{"compound": "clean (-111) surface of monoclinic ZrO2", "system": "ordered monolayer of the carboxylic acid C12H24O3 (R-COOH → RCOO* + H*, R = 11-hydroxyundecyl, H* on a surface anion)", "method": "optB88-vdW on rev-vdW-DF2 geometries", "remark": "not checked against measurements; a small difference, which magnifies errors", "reaction energy per added molecule (on going from 2.25 to 4.51 per nm², negative if favourable) [eV]": -3.2}